Calculations on an iron-on-aluminum substitution in Ag2Al2TeSe3 [C2] with r2SCAN+rVV10 with HSE06 band edges yield a transition level above valence band (0/-1) of 1.31 eV and a transition level below conduction band (0/-1) of 0.88 eV.
With r2SCAN+rVV10 with HSE06 band edges, we obtain for interstitial H in Cu2Ga2Te3S [C2] a transition level above valence band (+1/-1) of 0.70 eV and a transition level below conduction band (+1/-1) of 0.77 eV.
With hybrid DFT (HSE06), we obtain for Co on Te's site in Bi3(TeO6)(BO3) [P63] a transition level above valence band (+2/+1) of 0.04 eV, a transition level below conduction band (+2/+1) of 3.99 eV, a transition level above valence band (+1/-2) of 0.89 eV, a transition level below conduction band (+1/-2) of 3.14 eV, a transition level above valence band (-2/-3) of 1.56 eV and a transition level below conduction band (-2/-3) of 2.47 eV.
Calculations on F on O's site next to a vacancy of In in bixbyite In2O3 [Ia-3] with PBE0 (remark: the host may rearrange around F_O–v_In(+1)) yield a transition level above valence band (+1/-2) of 2.19 eV.
Calculations on Nd on Ca's site in Ca4AsPO [I4mm] (site 2a at 0 0 0.35) with r2SCAN with HSE06 band edges (remark: 4f levels left out) yield a transition level above valence band (+1/0) of 1.95 eV and a transition level below conduction band (+1/0) of 0.08 eV.
With r2SCAN with HSE06 band edges, we obtain for a magnesium-on-lithium substitution in K2LiAlH6 [R-3m] a transition level above valence band (+1/0) of 3.59 eV and a transition level below conduction band (+1/0) of 0.10 eV.
With DD-RSH-CAM, we obtain for a zirconium-on-scandium substitution in calcium scandate [Cmcm] (remark: further charges may be stable) a transition level above valence band (+1/0) of 5.37 eV and a transition level below conduction band (+1/0) of 0.54 eV.
Calculations on a nitrogen-on-germanium substitution in antifluorite magnesium germanide [Fm-3m] with r2SCAN with HSE06 band edges yield a transition level above valence band (+1/0) of 0.41 eV and a transition level below conduction band (+1/0) of 0.11 eV.
Calculations on an interstitial hydrogen atom in cadmium telluride [P6422] with hybrid DFT (HSE06) yield a transition level above valence band (+1/0) of 0.92 eV and a transition level below conduction band (+1/0) of 0.00 eV.
With DFT (r2SCAN), we obtain for a defect pair of a magnesium-on-scandium substitution and a missing scandium atom in cubic scandium oxide [Ia-3] (remark: Mg_Sc–v_Sc(+2) can rearrange into a lower defect; the host may rearrange around Mg_Sc–v_Sc(+2); Mg_Sc–v_Sc(+1) can rearrange into a lower defect; the host may rearrange around Mg_Sc–v_Sc(+1)) a transition level above valence band (+2/+1) of -0.19 eV.
Calculations on an aluminum-on-beryllium substitution in Be2Si2As3P [C2] with hybrid DFT (HSE06) yield a transition level above valence band (+1/0) of 1.55 eV and a transition level below conduction band (+1/0) of 0.05 eV.
Calculations on a cobalt-on-zinc substitution in Cu2ZnSiSe2S2 [C2] with r2SCAN with HSE06 band edges (remark: further charges may be stable) yield a transition level above valence band (0/-1) of 1.52 eV and a transition level below conduction band (0/-1) of 0.54 eV.
With r2SCAN with HSE06 band edges, we obtain for antisite selenium on the oxygen sublattice in lanthanum oxyselenide [P-3m1] a transition level above valence band (+1/0) of 0.50 eV, a transition level below conduction band (+1/0) of 2.88 eV, a transition level above valence band (0/-1) of 3.05 eV and a transition level below conduction band (0/-1) of 0.33 eV.
With DFT (r2SCAN), we obtain for Lu on Hf's site next to N on O's site in monoclinic HfO2 [P21/c] (remark: the host may rearrange around Lu_Hf–N_O(+5); Lu_Hf–N_O(+5) may not be converged; the host may rearrange around Lu_Hf–N_O(+4)) a transition level above valence band (+5/+4) of -0.54 eV.
Calculations on O on N's site next to interstitial H in β-Si3N4 [P63/m] with hybrid DFT (HSE06) (remark: the host may rearrange around O_N–H_i(-4); some electrons of O_N–H_i(-4) may be the host's own; O_N–H_i(-4) may not be converged) yield a transition level above valence band (-2/-4) of 5.45 eV and a transition level below conduction band (-2/-4) of 0.33 eV.
Calculations on a missing boron atom in RbZn4(BO3)3 [P2/c] (Wyckoff position 2f (0.5, 0.65, 0.25)) with r2SCAN with HSE06 band edges (remark: further charges may be stable) yield a transition level above valence band (+2/+1) of 0.68 eV, a transition level below conduction band (+2/+1) of 4.09 eV, a transition level above valence band (+1/0) of 1.79 eV, a transition level below conduction band (+1/0) of 2.97 eV, a transition level above valence band (0/-1) of 1.84 eV and a transition level below conduction band (0/-1) of 2.93 eV.
Calculations on Mg on Ga's site next to interstitial Ga in beta-Ga2O3 [C2/m] with hybrid DFT (HSE06) yield a transition level above valence band (+2/0) of 4.16 eV and a transition level below conduction band (+2/0) of 0.02 eV.
Calculations on Si on As's site in AgCu2AsS4 [I-42m] with r2SCAN with HSE06 band edges yield a transition level above valence band (0/-1) of 0.04 eV and a transition level below conduction band (0/-1) of 1.16 eV.
Calculations on a missing arsenic atom in SiAsTe3 [R-3] with r2SCAN+rVV10 with HSE06 band edges (remark: From another starting structure this defect rearranged the whole cell, so a lower form exists, its energies are upper limits, and its levels may be wrong) yield a transition level above valence band (0/-1) of 0.01 eV, a transition level below conduction band (0/-1) of 1.02 eV, a transition level above valence band (-1/-2) of 0.02 eV, a transition level below conduction band (-1/-2) of 1.01 eV, a transition level above valence band (-2/-3) of 0.04 eV and a transition level below conduction band (-2/-3) of 0.98 eV.
Calculations on interstitial H in Mg5CdO6 [C2/m] with hybrid DFT (HSE06) yield a transition level above valence band (+1/-1) of 3.97 eV and a transition level below conduction band (+1/-1) of 0.59 eV.
Calculations on a missing calcium atom in Ba2CaBi2 [Cmc21] with r2SCAN+rVV10 with HSE06 band edges yield a transition level above valence band (-1/-2) of 0.51 eV and a transition level below conduction band (-1/-2) of 0.85 eV.
Calculations on a cobalt-on-lithium substitution in ferroelectric lithium niobate with hybrid DFT (HSE06) (remark: further charges may be stable) yield a transition level above valence band (+4/+3) of 0.58 eV, a transition level below conduction band (+4/+3) of 4.54 eV, a transition level above valence band (+3/+2) of 1.01 eV, a transition level below conduction band (+3/+2) of 4.11 eV, a transition level above valence band (+2/+1) of 2.02 eV and a transition level below conduction band (+2/+1) of 3.10 eV.
With r2SCAN with HSE06 band edges, we obtain for Ru on C's site in 3C-SiC [F-43m] (remark: further charges may be stable) a transition level above valence band (+2/0) of 0.76 eV and a transition level below conduction band (+2/0) of 1.47 eV.
With hybrid DFT (HSE06), we obtain for Dy on Sr's site in Sr3SiO [Pnma] (site 4c at 0.01 0.25 0.06) (remark: 4f levels left out) a transition level above valence band (+1/0) of 0.70 eV and a transition level below conduction band (+1/0) of 0.00 eV.
Calculations on a carbon-on-oxygen substitution in β-lithium orthotantalate (8f lattice site located at 0.17, 0.38, 0.86) with r2SCAN with HSE06 band edges yield a transition level above valence band (-1/-2) of 3.44 eV and a transition level below conduction band (-1/-2) of 2.77 eV.
With hybrid DFT (HSE06), we obtain for a phosphorus-on-nitrogen substitution in BeCN2 [I-42d] a transition level above valence band (0/-2) of 3.99 eV and a transition level below conduction band (0/-2) of 1.82 eV.
Calculations on a lithium-on-zinc substitution in MgZnS2 [Pmc21] with DD-RSH-CAM yield a transition level above valence band (+1/-1) of 1.02 eV and a transition level below conduction band (+1/-1) of 3.77 eV.
Calculations on an indium-on-cadmium substitution in MgCd4Te5 [I-4m2] (4e (0, 0, 0.2)) with hybrid DFT (HSE06) (remark: further charges may be stable) yield a transition level above valence band (+1/0) of 1.84 eV and a transition level below conduction band (+1/0) of 0.02 eV.
With DD-RSH-CAM, we obtain for antisite tin on the aluminum sublattice in CuAlSnSe4 [I-4] a transition level above valence band (+1/-1) of 1.79 eV and a transition level below conduction band (+1/-1) of 0.19 eV.
With hybrid DFT (HSE06), we obtain for a vanadium-on-yttrium substitution in Rb2TbYO4 [P-3m1] (remark: 4f levels left out) a transition level above valence band (+2/+1) of 1.70 eV, a transition level below conduction band (+2/+1) of 3.60 eV, a transition level above valence band (+1/0) of 2.45 eV, a transition level below conduction band (+1/0) of 2.86 eV, a transition level above valence band (0/-1) of 3.80 eV and a transition level below conduction band (0/-1) of 1.50 eV.
With hybrid DFT (HSE06), we obtain for an aluminum-on-zinc substitution in zinc oxide [P63mc] (Wyckoff position 2b at (1/3, 2/3, 0.17)) a transition level above valence band (+1/0) of 2.41 eV and a transition level below conduction band (+1/0) of 0.03 eV. Experiment gives ZnO (wurtzite, P63mc) a defect level below the conduction band of 0.053 eV (for Al, donor, Zn site) and a defect level below the conduction band of 51.6 meV (for Al, donor, Zn site, liquid-helium temperature).
Calculations on Ga vacancy in MgScGaO4 [Imma] with hybrid DFT (HSE06) yield a transition level above valence band (-2/-3) of 2.18 eV and a transition level below conduction band (-2/-3) of 2.60 eV.